{"formula": "orthorhombic barium strontium titanium oxide (Ba2SrTi3O9)", "sg": "Cmmm", "case": "-1.5% biaxial strain in the (001) plane", "xc": "SevenNet-l3i5 (machine-learned potential)", "atomic volume [Å³ per atom]": 12.6}
{"formula": "orthorhombic tungsten molybdenum oxide (WMoO4)", "sg": "Cmmm", "xc": "DFT-PBE", "remark": "without LO-TO splitting", "maximum zone-center phonon frequency (no LO-TO splitting) [cm-1]": 698}
{"formula": "SrPbSn2O6", "sg": "I-42m", "case": "+2% uniaxial strain along [001], other dimensions held", "xc": "DFT-PBE", "uniaxial stress (tension positive) [GPa]": 4.565}
{"formula": "Re2SSe3", "case": "nanosheet", "xc": "DFT-PBEsol", "mean nearest-neighbor separation [Å]": 2.439, "out-of-plane distance between the outermost atoms [Å]": 3.555, "a [Å]": 3.081, "unit-cell edge length b [Å]": 5.823, "average distance from the Re site to its 6 nearest neighbors [Å]": 2.498}